At the r2SCAN level, Cu₁₁GeS₁₅Zn₃ in No. 8 shows a transmittance of daylight through a film 200 nm thick of 15 % and a reflectance at 555 nm of 5 %. According to linear response in r2SCAN, tricopper silicide (Cu₃Si) in No. 194 has an electron-phonon coupling λ of 0.28. According to r2SCAN+rVV10, the (310) surface plane of carbon tetrafluoride (CF₄) in No. 217 has an ionization potential of 10.84 eV. At the r2SCAN+rVV10 level, Po2Te3 in P3121 shows a volume of 35.4 Å³ per atom.